First-principles data

HSE06+D3 predicts that scheelite-type MoCaO4 (space group I41/a, No. 88) has an elastic constant C33 of 134 GPa, an elastic constant C44 of 38.4 GPa and an elastic constant C66 of 48.4 GPa. Experiment gives it a C33 of 126.5 GPa (single crystal), a C44 of 36.74 GPa (tetragonal, single crystal, 298 K) and a C66 of 46.1 GPa (single crystal, 293 K). vdW-DF-cx gives skutterudite CoSb3 an elastic constant C33 of 199 GPa, an elastic constant C44 of 52.2 GPa and an elastic constant C66 of 52.2 GPa.